Simulation summary

Y2ScPdO in P4/mmm | r2SCAN | λ_dip (reflectance) 420 nm | R_min at the reflectivity dip 31 %
Ru₆ZnAl₅ in No. 71 | r2SCAN | λ_dip (reflectance) 520 nm | R_min at the reflectivity dip 25 %
TiCu₄ZnGa₂ in No. 123 | r2SCAN | λ_dip (reflectance) 390 nm | R_min at the reflectivity dip 52 %
Sc₂AgSi₃ in No. 69 | r2SCAN | λ_dip (reflectance) 400 nm | R_min at the reflectivity dip 46 %
MgIrGa in No. 107 | r2SCAN | λ_dip (reflectance) 460 nm | R_min at the reflectivity dip 44 %
BaMg₂Sn₂ in No. 139 | r2SCAN | λ_dip (reflectance) 390 nm | R_min at the reflectivity dip 49 %
RhIr2Sn4 in C2/m | r2SCAN | λ_dip (reflectance) 420 nm | R_min at the reflectivity dip 42 %
Ti2Ni-type Hf₂Rh | r2SCAN | λ_dip (reflectance) 560 nm | R_min at the reflectivity dip 47 %